Simulation summary

| Crystal | Symmetry | expt. | Theory | Result |
|---|---|---|---|---|
| rubidium lead niobium sulfide (RbPbNbS4) | P21/m | - | r2SCAN+rVV10 shifted to the HSE06 gap | n(589 nm) nearly ⊥ ab 2.49; refractive index at 589 nm for light polarized along b 2.57; refractive index at 589 nm in a direction 3° from the a axis 2.75 |
| Rb3Ac2PuTe6 | C2/m | - | r2SCAN+rVV10 shifted to the HSE06 gap | index of refraction at 589 nm for light polarized perpendicular to the ab-plane 2.26; refractive index at 589 nm for light polarized along b 2.44; refractive index for 589 nm light polarised parallel to the a-axis 2.44 |
| silver iodide (AgI) | P63mc | AgI (hexagonal, P63mc): refractive index 2.21 (at 589 nm, in the basal plane, 298 K), refractive index 2.22 (at 589 nm, along c, 298 K) | r2SCAN shifted to the HSE06 gap+SOC | real part of the refractive index at 589 nm with the electric field perpendicular to c 2.34; c-axis refractive index at 589 nm 2.54 |
| C16H24CdN8O8 | P-1 | - | r2SCAN+rVV10 shifted to the HSE06 gap | principal refractive index at 589 nm (41° from b) 1.50; principal refractive index at 589 nm (59° from b) 1.77; refractive index at 589 nm in a direction 34° from the a axis 2.00 |
| HfP2O6F2 | P-3m1 | - | r2SCAN+rVV10 shifted to the HSE06 gap | real part of the refractive index at 589 nm with the electric field perpendicular to c 1.64; c-axis refractive index at 589 nm 1.58 |
| strontium ytterbium rhodium oxide (Sr3YbRhO6) | R-3c | - | r2SCAN shifted to the HSE06 gap | real part of the refractive index at 589 nm with the electric field perpendicular to c 1.94; c-axis refractive index at 589 nm 2.22 |
| Na6(AsF6)F6 | P-1 | - | r2SCAN shifted to the HSE06 gap | 589 nm refractive index for polarization 43° off the c-axis 1.34; principal refractive index at 589 nm (44° from b) 1.36; refractive index at 589 nm in a direction 46° from the a axis 2.00 |
| AlSCl7 | Pc | - | r2SCAN+rVV10 shifted to the HSE06 gap | refractive index at 589 nm in a direction 51° from the a axis 1.83; 589 nm refractive index for polarization 38° off the c-axis 1.93; refractive index at 589 nm for light polarized along b 1.95 |